OH-bearing a-SiO2 + 0.7 HCl(ads)/nm² in a rearranged geometry, 1.45 nm² surface cell; r²SCAN+rVV10 (remark: a rebuilt layer, which a real surface needn't reach; from a provisional projection; one patch of a glass that a learned potential made); ICOHP_avg,before of retained O–Si back bonds for surface O that ends up bonded to 1 added H: -8.69 eV; mean ICOHP per intact O–Si back bond in the modified surface, surface O carrying 1 added H: -8.96 eV